When the reaction 2 SiC4H11O3* → SiC4H10O3* + C4H10 + SiH2O3* at a full inhibitor layer of butyltrihydroxysilane (bound by Si(nBu)(OH)3 → SiC4H11O3* + ½ H2; 5.4 per nm²) on clean (110) facet of W (1.48 nm² supercell) is calculated with r²SCAN+rVV10 (remark: this method missed its lab check on layers' densities and losses; other bonds change too), the barrier height is 2.34 eV.
When the reaction SiH4(g) + H* → SiH3* + H2(g) (exchange with a surface group; the molecule's Si atom gives one of its own H atoms to the leaving group, and takes the surface's) at a surface Si atom on hydrogen-terminated Si(110) surface (1.25 nm² surface cell) is calculated with r²SCAN+rVV10 (remark: not checked against measurements), the Ea (relative to the adsorbed state) is 2.34 eV, the energy of the transition state above the separated reactants is 2.21 eV, the reverse activation energy from the adsorbed products is 2.30 eV and the energetic span δE, max(Ej − Ei) with state j after state i, desorption included is 2.34 eV.